According to hybrid DFT (HSE06), La3Ge6N11 in P4bm has a calculated band gap of 4.25 eV.

At the r2SCAN+rVV10 level, chalcopyrite TlCuS2 shows a width of the hyperbolic range of photon energy of 0.00 eV, a chroma C* of 11, a lightness L* of 61, a redness a* of 1, a yellowness b* of 11 and a share of sunlight that a flat surface absorbs of 66 %.

According to r2SCAN, from the optical spectrum, monoclinic TiWO4 in C2/m has a plasma energy of the free electrons of 1.88 eV.

At the r2SCAN+D3 level, SbCl3 in Pnma shows a mean electron mass of 1.27 electron masses.

According to r2SCAN+rVV10, MgSnO3 in R3c has a calculated band gap of 3.21 eV. When MgSnO3 (phase not stated) is measured, the optical gap is 3.38 eV (film, direct allowed, spray-deposited from 1:1 Mg:Sn solution, annealed at 500 C, Tauc plot).

According to r2SCAN+U, monoclinic LiCo3MoO5 in C2/c has a volume of 9.8 Å³ per atom.

At the a learned potential, harmonic, on a structure that the potential relaxed and DFT didn't level, tetragonal Rb3AuHfF6 in P4/mbm (element: Rb) shows a lowest optical phonon at Γ (negative if imaginary) by a learned potential of -42 cm⁻¹, a highest phonon at Γ without the LO shift by a learned potential of 588 cm⁻¹, a lowest phonon among the waves that double the cell (negative if imaginary) by a learned potential of -54 cm⁻¹, a most imaginary phonon (negative, or 0 if there is none) by a learned potential of -54 cm⁻¹ and a top of the phonon spectrum by a learned potential of 588 cm⁻¹.

According to DFT-PBEsol, hexagonal LaNi4Be in P-6m2 has a calculated band gap of 0.00 eV.